When YSc2Hf3N6 [C2/m] is calculated with PBEsol, the lowest optical phonon frequency at Γ (imaginary shown as negative) is 142.5 cm-1.

We ran r2SCAN on the orthorhombic Au2CaCuIn3Y2(110) surface [Amm2, orthorhombic] (film thickness 7.1 Å) and found that its mean NN distance is 2.819 Å, its height difference between the highest and lowest nuclei in the film is 6.370 Å and its minimum distance between any two atoms is 2.556 Å.

When cubic CoInNiZr [F-43m, cubic] is calculated with HSE12s, the volume is 16 Å³ per atom.

We ran vdW-DF3-opt1 on monoclinic S5Sc6Si [C2/m, monoclinic] and found that its electronic density of states near the Fermi level (within about 0.4 eV) is 0.449 states/eV per atom.

We ran PBEsol+DMFT on the tetragonal AlCrFe2(110) surface [P4/mmm, tetragonal] (film thickness 7.8 Å) and found that its maximum PM-phase persistent d-shell moment is 0.828 Bohr magnetons, its max. instantaneous d moment is 2.257 Bohr magnetons and its mass enhancement factor is 1.708.

We ran r2SCAN on a V_Pt^{×} center (4-fold site) in tetragonal AuGe4Pt3Sr2 [P-4m2, tetragonal] (pure-element reservoirs, 30-atom supercell) and found that its defect formation energy is 1.1 eV.

When the orthorhombic Al6Co5Cu(010) surface [Cmmm, orthorhombic] (film thickness 18.2 Å) is calculated with PBEsol, the surface formation energy is 2.1 J/m2.

When the rhombohedral CN3Ti3V(11-20) surface [R3m, rhombohedral] (film thickness 4.4 Å) is calculated with r2SCAN, the surface formation energy is 3.2 J/m2.

We ran r2SCAN on a Pd_Co center in hexagonal CoGeMn [P63/mmc, hexagonal] (1 in every 12 substituted) and found that its substitution energy E_sub is -0.4 eV.

We ran MACE-MPA-0 (machine-learned potential) on NpCu2Ge2 [I4/mmm] and found that its volume is 17 Å³ per atom.

We ran SOGGA on an O_i^{×} center in hexagonal Bi3Ga3Sc10 [P-62m, hexagonal] (pure-element reservoirs, 32-atom supercell) (remark: doubtful: it includes the strain energy of another functional's geometry) and found that its defect formation energy is -5.7 eV.

We ran PBEsol on a Ca_Ba center in rhombohedral barium titanate (1 in every 9 substituted) and found that its substitution energy E_sub is 0.3 eV.

We ran optB86b-vdW+U on a Sn_V center in rhombohedral Mg3V2O8 (magnesium orthovanadate) [R-3m, rhombohedral] (1 in every 4 substituted) and found that its total spin moment m_s of the cell is 1 Bohr magnetons and its maximum atom-resolved spin moment is 0.241 Bohr magnetons.

When cubic GaIrTiZn [F-43m, cubic] is calculated with r2SCAN, the enthalpy of formation is -0.6 eV per atom.

We ran HISS on a (101) slab of tetragonal MnAl (manganese aluminum) [P4/mmm, tetragonal] (film thickness 12.8 Å) and found that its net magnetic moment μ is 1.8 Bohr magnetons per atom.

When a neutral Zr vacancy (next to 1 C and 5 N) in Zr5NbCN5 [P4/mmm] (48-atom cell) is calculated with HSE06, the electronic density of states near the Fermi level (within about 0.4 eV) is 0.236 states/eV per atom.

When the (11-20) surface of VTa2NbC4 [R-3m] (7.7 Å film) is calculated with r2SCAN+SOC, the workfunction is 3.9 eV.

We ran TASK on a sheet of NaSnBr3 [Cmc21] (1 layer) and found that its valence band maximum below the vacuum level is 6.6 eV.

We ran rMS-RPBEl on the tetragonal AuHf(001) surface [P4/nmm, tetragonal] (film thickness 6.3 Å) (remark: doubtful: it includes the strain energy of another functional's geometry) and found that its surface formation energy is 2.7 J/m2.

We ran PBEsol on a V_Si^{×} center (site 3 of 3) in rhombohedral GePt4Si3Ti4 [R3m, rhombohedral] (pure-element reservoirs, 36-atom supercell) (remark: doubtful) and found that its defect formation energy is 4.5 eV.

When a Lu_Ba center in tetragonal BaCaNi2Si2 [P4mm, tetragonal] (1 in every 4 substituted) is calculated with r2SCAN, the substitution energy E_sub is -0.2 eV.

We ran PBEsol on a Gd_Y center in ThSi2-type yttrium disilicide [I41/amd, tetragonal] (1 in every 10 substituted) and found that its electronic density of states near the Fermi level (within about 0.4 eV) is 0.454 states/eV per atom, its spin polarization near the Fermi level is -5.06 %, its total spin moment m_s of the cell is 6.753 Bohr magnetons and its maximum atom-resolved spin moment is 6.917 Bohr magnetons.

We ran MACE-MPA-0 (machine-learned potential) on the (10-10) surface of Zr3RuZn2 [P-3m1] (15.9 Å film) and found that its surface formation energy is 1.6 J/m2.

We ran LDA on a (010) slab of ordered Cd0.8Zn0.2S (approximately 10 Å thick, {110} in cubic notation) and found that its electron affinity χ is 4.6 eV.